Calculated properties

crystal & system & theory & remark & result \\
\hline
bare Ru(0001) surface & inhibitor layer of CF3COOH (bound by CF3COOH → C2O2F3* + ½ H2), simulation cell cross-section 1.57 nm² & optB88-vdW//r²SCAN+rVV10 & r2SCAN+rVV10 missed its lab check on layers' densities and losses & areal density at saturation (limit: no sites left, or further molecules bound more than 1.1 eV less strongly than the first) 6.3 molecules per nm² \\
gas-phase dissociative ionization e⁻ + AlH(NMe3) → AlH⁺ + NMe3 + 2 e⁻ & - & CCSD(T)//ωB97X-D3(BJ) & not checked against measurements & 0 K thermochemical threshold energy 9.04 eV \\
polar orthorhombic (Pca21) HfO2 with Sc on 6.25% of the cation sites and Nb on 6.25% of the cation sites & stress-free, one quasi-random Hf28Sc2Nb2O64 cell, lowest unconstrained path found for polarization reversal in 32 formula units & HSE06 on r²SCAN+rVV10 geometries & not checked against measurements & polarization reversal barrier 64.2 meV per formula unit \\
free-standing (111) slab of monoclinic (P21/c) HfO$_2$ with 6 cation layers & clean surface & r²SCAN+rVV10 & not checked against measurements & surface stress f$_{xx}$ (x along the 7.26 Å cell edge, tensile > 0) 4.84 N/m; surface stress f$_⊥$ (perpendicular to the 7.26 Å cell edge, positive for tension) 2.17 N/m; shear surface stress along the 7.26 Å cell edge (absolute value) 1.42 N/m \\
amorphous In-Ga-O with In:Ga = 1:1 & O atom (neighbours In at 2.19 Å (which has 4 O), In at 2.20 Å (5 O), In at 2.21 Å (6 O), In at 2.24 Å (5 O); 2.76 Å from the defect) at an O vacancy (charge 0; the missing O was bonded to 2 In and 1 Ga; nearest metals Ga at 1.7 Å, In at 1.9 Å, In at 2.0 Å, Ga at 3.7 Å and In at 3.7 Å) & LAK ΔSCF on r²SCAN geometries & not checked against measurements; a learned potential made the glass; the structure isn't a minimum in HSE06 & XPS chemical shift ΔE$_b$ of the O 1s level relative to its mean in the defect-free film -0.21 eV \\
Al(CH$_3$)$_3$F* → Al(CH$_3$)$_3$* + F* on Al/Ir-terminated IrAl(110) & - & rev-vdW-DF2 & this method puts whole depositions too far uphill; a bond is so stretched that an adsorbate may be little more than its pieces & reaction energy at infinite separation of the adsorbed species 0.79 eV \\
gas-phase reaction TiCl3(OMe) → TiCl2(OMe) + Cl & - & a collision-limit estimate on CCSD(T)//PBE0-D3(BJ) & not checked against measurements & log10 k$_∞$ (s⁻¹), upper bound, 200 °C -24.7; log10 k$_∞$ (s⁻¹), upper bound, 300 °C -17.2; log10 k$_∞$ (s⁻¹), upper bound, 400 °C -12.0 \\
the gas-phase dissociative ionization e⁻ + GeBr2I → GeBrI⁺ + Br + 2 e⁻ & - & ωB97M-V//ωB97X-D3(BJ) & not checked against measurements & 0 K thermochemical threshold energy 10.75 eV \\